Q: What does r2SCAN+rVV10 give for Bi4Sc2Sr3 [No. 12]?
A: The free-carrier plasma energy without interband screening is 1.39 eV, the minimum unscreened plasma energy over polarizations is 0.56 eV, the lowest volume plasmon energy E_p is 12.40 eV, the solar absorptance α_s (opaque) is 64 %, the light transmittance τ_v of a 10 nm layer is 39 % and the hyperbolic bandwidth is 0.11 eV.

Task: estimate the r2SCAN result for CCuHf3 [No. 63].
Answer: free-carrier plasma energy without interband screening 2.86 eV, minimum unscreened plasma energy over polarizations 2.42 eV, lowest volume plasmon energy E_p 18.27 eV, −ε′/ε″ (633 nm) 0.25, solar absorptance α_s (opaque) 46 % and light transmittance τ_v of a 10 nm layer 35 %

Q: What does r2SCAN give for Ga3Hf4Pd [No. 25]?
A: The free-carrier plasma energy without interband screening is 3.29 eV, the minimum unscreened plasma energy over polarizations is 2.08 eV, the lowest volume plasmon energy E_p is 15.39 eV, the −ε′/ε″ (633 nm) is 0.14, the solar absorptance α_s (opaque) is 44 % and the light transmittance τ_v of a 10 nm layer is 34 %.

Q: What does r2SCAN give for Mg2NbPt3 [P4/mmm]?
A: The free-carrier plasma energy without interband screening is 5.92 eV, the minimum unscreened plasma energy over polarizations is 5.84 eV, the lowest volume plasmon energy E_p is 16.19 eV, the −ε′/ε″ (633 nm) is 0.57, the solar absorptance α_s (opaque) is 34 % and the light transmittance τ_v of a 10 nm layer is 26 %.

Q: What does r2SCAN give for Ca3NiZn [No. 12]?
A: The free-carrier plasma energy without interband screening is 3.40 eV, the minimum unscreened plasma energy over polarizations is 2.30 eV, the lowest volume plasmon energy E_p is 10.31 eV, the −ε′/ε″ (633 nm) is 0.79, the solar absorptance α_s (opaque) is 34 % and the light transmittance τ_v of a 10 nm layer is 41 %.

Task: estimate the r2SCAN result for AuGeMg2 [No. 59].
Answer: free-carrier plasma energy without interband screening 6.77 eV, minimum unscreened plasma energy over polarizations 5.46 eV, lowest volume plasmon energy E_p 13.29 eV, −ε′/ε″ (633 nm) 1.4, solar absorptance α_s (opaque) 20 % and light transmittance τ_v of a 10 nm layer 22 %

Task: estimate the r2SCAN result for CoCrRh2 [No. 139].
Answer: free-carrier plasma energy without interband screening 6.16 eV, minimum unscreened plasma energy over polarizations 6.07 eV, lowest volume plasmon energy E_p 10.00 eV, −ε′/ε″ (633 nm) 0.39, solar absorptance α_s (opaque) 31 % and light transmittance τ_v of a 10 nm layer 14 %

Q: What does r2SCAN+rVV10 give for BaMo3Te3 [No. 176]?
A: The free-carrier plasma energy without interband screening is 2.43 eV, the minimum unscreened plasma energy over polarizations is 0.82 eV, the lowest volume plasmon energy E_p is 1.12 eV, the width of the transparency window above the plasmon is 0.00 eV, the solar absorptance α_s (opaque) is 61 % and the light transmittance τ_v of a 10 nm layer is 32 %.

Task: estimate the r2SCAN result for CoGa2Ni [No. 63].
Answer: free-carrier plasma energy without interband screening 6.30 eV, lowest volume plasmon energy E_p 17.94 eV, solar absorptance α_s (opaque) 43 %, light transmittance τ_v of a 10 nm layer 34 %, hyperbolic bandwidth 0.00 eV and average interband dielectric loss factor ε″ over the 800–2500 nm band 13

Q: What does r2SCAN give for CGeNZr3 [No. 164]?
A: The free-carrier plasma energy without interband screening is 3.94 eV, the minimum unscreened plasma energy over polarizations is 3.83 eV, the lowest volume plasmon energy E_p is 16.13 eV, the −ε′/ε″ (633 nm) is 0.23, the solar absorptance α_s (opaque) is 40 % and the light transmittance τ_v of a 10 nm layer is 24 %.

Q: What does r2SCAN give for Ag5Ca [No. 216]?
A: The free-carrier plasma energy without interband screening is 5.87 eV, the lowest volume plasmon energy E_p is 5.89 eV, the −ε′/ε″ (633 nm) is 1.8, the solar absorptance α_s (opaque) is 23 %, the light transmittance τ_v of a 10 nm layer is 44 % and the average interband dielectric loss factor ε″ over the 800–2500 nm band is 36.

Task: estimate the r2SCAN result for CaIn7 [No. 225].
Answer: free-carrier plasma energy without interband screening 7.52 eV, lowest volume plasmon energy E_p 11.25 eV, −ε′/ε″ (633 nm) 2.4, solar absorptance α_s (opaque) 12 %, light transmittance τ_v of a 10 nm layer 19 % and average interband dielectric loss factor ε″ over the 800–2500 nm band 76